PBEsol gives TaCuRhZn (space group I-4m2) an atomic volume of 14.0 Å³ per atom.